DFT results

AlN, substitutional Zr on the Al site neighboring a vacancy on the Al sublattice (Zr(Al)–V(Al)), charge +1, spin 3/2, about Cs symmetry, nucleus: Al with 4 N at 1.87 to 1.88 Å, 1.87 Å from the atom with the most spin, mean of 2 alike / PBEsol on HSE06 geometries (remark: the ground state is unsure) / net spin within the atom's Voronoi cell 0.002 electrons
α-cristobalite SiO2(101) with a surface NH2 density of 4.9 nm⁻², etch step (*O)3Si(NH2) + HF(g) → (*O)2SiF(NH2) + *OH (HF breaking the Si-O back bond), 1.63 nm² surface cell / rev-vdW-DF2//r2SCAN+rVV10 (remark: r2SCAN+rVV10 missed its lab check on barriers; a higher saddle may lie on the way; the saddle covers only a later part of the step; the saddle covers only part of the step; the surface is metastable, as it has a lower form) / back-reaction barrier 0.50 eV
single Ta adatom at a close-packed step of Pt(100) / transition-state theory on r2SCAN+rVV10 (remark: this method missed its lab check on barriers; the adatom is metastable, as it's lower once it enters or rearranges the surface; the program warned about an electronic state; the prefactor is assumed, and may be tenfold off) / exchange rate per path for step descent at 25 °C 2.8e+09 s⁻¹ / exchange rate per path for step descent at 100 °C 1.1e+10 s⁻¹ / exchange rate per path for step descent at 250 °C 5.4e+10 s⁻¹ / exchange rate per path for step descent at 400 °C 1.3e+11 s⁻¹
outward diffusion of H at the Mo(111) surface, the most weakly bound atom of an adsorbed layer of 15.5 H atoms/nm² (8 per cell), with the others left on the surface, from its most stable site up to 2.15 Å deep to that on the surface / BEEF-vdW on rescaled rev-vdW-DF2 geometries (remark: not checked against measurements; a lower route may have been missed) / overall ΔE‡ (no ZPE correction) 0.12 eV
SiO2/Si0.75Ge0.25(110) system with the in-plane lattice parameter fixed to that of Si, added P atom (bonded to 3 O at 1.59 to 1.64 Å; 4.3 Å into the amorphous SiO2 from the interface) at a Si dangling bond (backed by three O) with P in place of the Si (charge 0; 4.3 Å into the amorphous SiO2 from the interface) in a stack / HSE06 (remark: one small model of the interface) / q_IAO(P) in the ground state 1.32 e
2×1-reconstructed Si(100) surface with each dimer atom capped by a single hydrogen atom, reaction Si-H* + Ta(OEt)5 → Si-Ta(OEt)4* + EtOH (ligand exchange on a hydrogen-ended surface), 1.18 nm² supercell / r2SCAN+rVV10 (remark: its k-points omit Γ, so the gap may be too wide) / vacuum-aligned highest occupied eigenvalue of the initial slab -5.25 eV / slab LUMO energy relative to vacuum before the reaction step -3.56 eV / E_HOMO (slab, vs. vacuum, after reaction, any gas product removed) -4.68 eV / slab LUMO energy relative to vacuum after the reaction step (any gaseous product removed) -2.99 eV
SiH2I adsorbed on (112)-oriented, Si-terminated tetragonal WSi2 after prior adsorption of 6.4 Br atoms/nm², surface cell area 1.24 nm² / RPBE//rev-vdW-DF2 (remark: the same calculation in rev-vdW-DF2 missed its lab check on clean surfaces; the surface itself rearranges; the layer rearranges into a higher form than its reference, and a lower one may exist; an adsorbed state may be short-lived; the layer has a lower arrangement that the search missed) / coverage-induced change in adsorption energy from the clean surface (positive if weaker) 2.02 eV
baddeleyite (ZrO2), substitutional vanadium on the Zr site, net spin moment: 2 μB for charge -1, 3 μB for charge -2 / HISS (remark: such values missed their lab check) / vertical optical transition energy for electron ionization at q = -2 2.35 eV